Simulation summary

Task: estimate the r²SCAN result for Co occupying a Ni site at the coincidence-site-lattice Σ9 (221)[1-10] symmetric tilt boundary in CsCl-type NiAl (Ni substitutional site, 1.3 Å off the boundary plane, 1 solute/0.74 nm²) (remark: not checked against measurements).
Answer: segregation energy relative to a substitutional site in bulk NiAl (negative = favorable segregation) 0.41 eV

Q: What does GGA-PBEsol give for Co substituting for Al at the coincidence interface of NiAl(110) with Ta-terminated WC-type TaN(0001) (one solute atom per 1.51 nm², matched at 13:20 surface cells, rotated by 16.1°, TaN strained by 1.5% and -0.6%) (remark: not checked against measurements; an idealized interface, with no sites tried inside the TaN)?
A: The ΔE_seg for the lowest-energy segregation site, bulk NiAl substitutional reference (negative = attractive) is -1.03 eV.